Computed values

Cu7Ga (space group Fm-3m) was studied in r²SCAN, where its ε″ (interband, 0.5 eV) equals 72, its ε″ (interband, 0.75 eV) equals 55, its ε″ (interband, 1 eV) equals 17, its ε″ (interband, 1.25 eV) equals 9.2, its ε″ (interband, 1.5 eV) equals 6.5 and its ε″ (interband, 2 eV) equals 6.7. Within r²SCAN, Ti5Ta5Si6 (space group Amm2) is found to have an ε″ (interband, 0.5 eV) of 76, an ε″ (interband, 0.75 eV) of 43, an ε″ (interband, 1 eV) of 31, an ε″ (interband, 1.25 eV) of 25, an ε″ (interband, 1.5 eV) of 23 and an ε″ (interband, 2 eV) of 25. Ca5PtAg2 (space group #55) was studied in r²SCAN, where its ε″ (interband, 3 eV) equals 3.4 and its ε″ (interband, 5 eV) equals 3.0. Within r²SCAN, Ta3VFe2 (space group #123) is found to have an ε″ (interband, 0.5 eV) of 71, an ε″ (interband, 0.75 eV) of 64, an ε″ (interband, 1 eV) of 49, an ε″ (interband, 1.25 eV) of 35, an ε″ (interband, 1.5 eV) of 33 and an ε″ (interband, 2 eV) of 32.